First-principles data

At the r2SCAN on HSE06 geometries level, a defect pair of lanthanum-site aluminum and the oxygen vacancy in A-La$_{2}$O$_{3}$ (charge -2, spin 1, on the O site with 4 La at a mean 2.39 Å, about C1 symmetry, nucleus: La with 7 O at 2.32 to 2.78 Å, 3.84 Å from the atom with the most spin) (remark: hardly checked against measurements for such a metal; the ground state is unsure; probably depends on the cell's size; the orbital term is left out, and may be large; the isotropic part lacks core polarization) shows an isotropic HFCC for lanthanum-139 of 17.3 MHz and a b(¹³⁹La) (A∥ = a$_{iso}$ + 2b) of -0.33 MHz.
According to DD-PBE0 on HSE06 geometries, a defect pair of aluminum-site carbon and aluminum-site lanthanum in alpha-Al$_{2}$O$_{3}$ (charge 0, spin 1/2, about C1 symmetry, nucleus: La with 10 O at 2.11 to 2.97 Å, part of the defect, 3.17 Å from the atom with the most spin) (remark: the isotropic part lacks core polarization) has an isotropic HFCC for lanthanum-139 of 3.60 MHz and a b(¹³⁹La) (A∥ = a$_{iso}$ + 2b) of 1.59 MHz.
According to HSE06, La on Zr's site next to W on Hf's site in HfZrO4 (space group Pc) (polar orthorhombic phase, Hf and Zr in alternate (001) planes, charge 0, spin 1/2, about C1 symmetry, nucleus: La with 8 O at 2.29 to 2.89 Å, part of the defect, 3.74 Å from the atom with the most spin) (remark: hardly checked against measurements for such a metal; the isotropic part lacks core polarization) has an isotropic HFCC for lanthanum-139 of -0.59 MHz and a b(¹³⁹La) (A∥ = a$_{iso}$ + 2b) of 0.48 MHz.